DFT results

| compound | case | theory | remark | result |
|---|---|---|---|---|
| the gas-phase reaction Hf(CH3O)3Cp + SiH(OSiH3)3 → Hf(Si(OSiH3)3)(CH3O)3 + CpH | second reactant: a molecular model of a hydride; surface modeled: silica | PBE0-D3(BJ)//ωB97X-D3(BJ) | not checked against measurements; another of the model's groups binds in the highest saddle, which may lie too low | activation enthalpy at 298 K relative to the separated reactants on the singlet surface 224.3 kJ/mol |
| Si(CH3)3(N(CH3)2)(g) + GeH4(g) → SiH(CH3)3(g) + GeH3N(CH3)2(g) | - | PW6B95-D3(BJ)//ωB97X-D3(BJ) | not checked against measurements | activation enthalpy at 298 K relative to the separated reactants on the singlet surface 159.7 kJ/mol |
| gas-phase ligand exchange NbH3Cp2 + AlCl3 → NbH2Cp2Cl + AlHCl2 | - | ωB97M-V//ωB97X-D3(BJ) | not checked against measurements; the saddle lies below the separated products | activation enthalpy at 298 K relative to the separated reactants on the singlet surface -3.0 kJ/mol |
| the gas-phase protolysis WBr5 + HI → WBr4I + HBr | - | PBE0-D3(BJ)//ωB97X-D3(BJ) | the same calculation in ωB97M-V missed its lab check on activation energies; strong spin-orbit coupling is left out | activation enthalpy ΔH‡ at 298 K for the doublet pathway from isolated reactants 0.5 kJ/mol |